First-principles data

## orthorhombic PbCsBr3, -1.5% biaxial strain in the (010) plane, other dimensions held
r2SCAN meta-GGA results
calculated bandgap energy: 3.24 eV

## trigonal LaPbNaBr6 (P3, No. 143)
HSE06 hybrid DFT results
calculated bandgap energy: 4.32 eV

## monoclinic MoTiSe4 (Cm, No. 8)
optB88-vdW results
calculated bandgap energy: 0.00 eV

## D022 Pt3V (I4/mmm, No. 139)
DFT-LDA results
calculated bandgap energy: 0.00 eV

## cubic Rh7Ti (Fm-3m, No. 225), -2% biaxial strain in the (110) plane
WC results
calculated bandgap energy: 0.00 eV

## TiZn2Al5 (C2/m)
HSE06 hybrid DFT results
calculated bandgap energy: 0.00 eV

## orthorhombic CdCaBaSb2 (Cmc2_1, No. 36), +2% uniaxial strain along [100]
HSE06 hybrid DFT results
calculated bandgap energy: 0.62 eV

## monoclinic Mo4Bi3LaN12 (C2, No. 5)
vdW-DF3-opt2 results
calculated bandgap energy: 1.09 eV

## Ba5Sb2OSe (P4/mmm)
TPSSh results
calculated bandgap energy: 1.10 eV

## triclinic C23H11F5O2S2 (P-1, No. 2), at 0.5 GPa
HSE06+D3(BJ) results
remark: doubtful: the cell isn't fully relaxed
calculated bandgap energy: 2.40 eV

## PbNi2Br6 (P-31m)
DD-r2SCANH results
calculated bandgap energy: 3.09 eV

## CdI3 (C2)
DFT-LDA results
remark: doubtful: it relaxed to a cell whose proportions differ from the given one's by over 8%
calculated bandgap energy: 1.36 eV

## tetragonal PdRuHf2As2 (I-42d, No. 122)
GW (G0W0 from r2SCAN) results
calculated bandgap energy: 0.72 eV

## cubic Ir7Ge (Fm-3m, No. 225)
vdW-DF-C09 results
calculated bandgap energy: 0.00 eV

## trigonal VSrAsO6 (P312, No. 149), on the lattice of BaVAsO6
LC-ωPBE results
calculated bandgap energy: 8.52 eV

## Ba2PdNiSb2 (P-6m2), -1.2% biaxial strain in the (0001) plane
PBEsol+DMFT results
calculated bandgap energy: 0.00 eV

## triclinic GaAg2ScS4 (P1, No. 1)
TASK results
calculated bandgap energy: 2.64 eV

## AuBe5-type Ni5U
DFT (PBEsol) results
calculated bandgap energy: 0.00 eV

## orthorhombic Fe5Ge2 (Ibam, No. 72), +1% biaxial strain in the (001) plane
HSE06 hybrid DFT results
calculated bandgap energy: 0.00 eV

## rhombohedral Ni2SSe2 (R-3m, No. 166), at 1.5 GPa
DFT-LDA results
calculated bandgap energy: 0.00 eV

## orthorhombic BiLiK2 (Cmcm, No. 63)
HSE06 hybrid DFT results
calculated bandgap energy: 0.81 eV

## tetragonal In3NiMn2 (P4/mmm, No. 123), +3% biaxial strain in the (110) plane
DFT-LDA results
calculated bandgap energy: 0.00 eV

## tetragonal Cu3V (P4/mmm, No. 123)
BLYP+SOC results
calculated bandgap energy: 0.00 eV

## monoclinic Al2Sn6PN (C2/m, No. 12)
HSEsol results
calculated bandgap energy: 0.00 eV